| crystal | symmetry | case | theory | remark | result |
|---|---|---|---|---|---|
| anticotunnite dilithium oxide | - | under biaxial strain of +1.2% in the (001) plane | r2SCAN | - | strain-induced change in total energy 1.284 meV per atom; average in-plane normal stress (+ tensile, − compressive) 2.215 GPa |
| BC8 elemental silicon | - | under biaxial strain of -1.6% in the (001) plane | PBEsol | - | strain-induced change in total energy 5.491 meV per atom; average in-plane normal stress (+ tensile, − compressive) -3.149 GPa |
| roquesite (copper indium disulfide) | - | under biaxial strain of -3% in the (001) plane | vdW-DF-cx | - | strain-induced change in total energy 8.767 meV per atom; average in-plane normal stress (+ tensile, − compressive) -2.229 GPa |
| pyrite-type magnesium dioxide | - | uniaxial [001] strain of +3%, laterally clamped | AM05 | - | strain-induced change in total energy 5.631 meV per atom; longitudinal stress in uniaxial tension (+) or compression (−) 6.654 GPa |
| HgTe₂Zn | P3m1 | under biaxial strain of -3% in the (11-20) plane | r2SCAN+SOC | - | strain-induced change in total energy 13.18 meV per atom; average in-plane normal stress (+ tensile, − compressive) -2.099 GPa |
| CuAlSnSe4 | I-4 | +2% biaxial strain in the (001) plane, other dimensions held | LAK | - | strain-induced change in total energy 4.704 meV per atom; average in-plane normal stress (+ tensile, − compressive) 1.491 GPa |
| anatase (titanium(IV) oxide) | - | uniaxial [001] strain of +1.6%, laterally clamped | Buckingham (force field) | - | strain-induced change in total energy 1.842 meV per atom; longitudinal stress in uniaxial tension (+) or compression (−) 3.229 GPa |
| Ba₂Lu₂O₅ | P4/mmm | ε_biax = +3% in the (001) plane, all other strains zero | MACE-MPA-0 (machine-learned potential) | - | strain-induced change in total energy 26.31 meV per atom; average in-plane normal stress (+ tensile, − compressive) 7.452 GPa |
| Ca2Ta2O7 | Fd-3m | -1.5% uniaxial strain along [111] | r2SCAN+SOC | - | strain-induced change in total energy 2.625 meV per atom; longitudinal stress in uniaxial tension (+) or compression (−) -4.345 GPa |
| B₃InN₄ | Cm | under biaxial strain of +0.5% in the (001) plane | PBEsol | - | strain-induced change in total energy 0.619 meV per atom; average in-plane normal stress (+ tensile, − compressive) 2.585 GPa |
| Ir₄P₄STe₃ | R3 | ε_biax = +3% in the (0001) plane, all other strains zero | r2SCAN+D3(BJ) | - | strain-induced change in total energy 36.14 meV per atom; average in-plane normal stress (+ tensile, − compressive) 10.18 GPa |
| CuInTe₂ (copper indium ditelluride) | I-42d | -2% [100] uniaxial strain | PBEsol | - | strain-induced change in total energy 1.285 meV per atom; longitudinal stress in uniaxial tension (+) or compression (−) -0.678 GPa |
| RuPSe | P21/c | +2.25% biaxial strain in the (001) plane, other dimensions held | BLYP | - | strain-induced change in total energy 17.55 meV per atom; average in-plane normal stress (+ tensile, − compressive) 6.489 GPa |
| orthorhombic zinc silicon nitride | - | shear strain of +5.4% between the [001] and [100] directions | MS1 | doubtful: the cell may not be fully relaxed | strain-induced change in total energy 9.389 meV per atom |
| Ba3Hf2O7 | I4/mmm | +1.5% biaxial strain in the (100) plane | PBEsol | - | strain-induced change in total energy 6.134 meV per atom; average in-plane normal stress (+ tensile, − compressive) 4.068 GPa |
| Ge₂Si₃Sn | I-4m2 | -2.4% [001] uniaxial strain | r2SCAN+rVV10 | - | strain-induced change in total energy 4.306 meV per atom; longitudinal stress in uniaxial tension (+) or compression (−) -2.389 GPa |